Computed values

1. CdHgBr4 [P-4m2], +0.75% biaxial strain in the (001) plane: GW (G0W0 from PBE) calculated smallest direct gap 3.132 eV
2. orthorhombic TiSiO₄ [Pmmm], pressure: 5 GPa: DFT-PBEsol calculated smallest direct gap 1.213 eV